Simulation summary

Q: What does GGA-PBEsol give for SrZrPb2O7 (space group C2, No. 5) (remark: doubtful)?
A: The one-third of the trace of the high-frequency dielectric tensor is 6.480 and the long-wavelength index of refraction (isotropic average) is 2.546.